Calculated properties

- fluorinated anatase TiO2(101), with 10.3 F per nm², top Ti atom (originally bonded to 4 O and 2 F) carrying 2 acac (the surface has 2 F fewer), 1.16 nm² cell: r2SCAN+rVV10 (remark: crowded by its periodic images) Bader charge of the Ti atom 2.39 e, total Bader charge of the ligands -0.82 e, outward displacement of the Ti atom 0.70 Å, length of the Ti atom's shortest bond to the surface 1.98 Å, number of the Ti atom's remaining bonds to the surface 4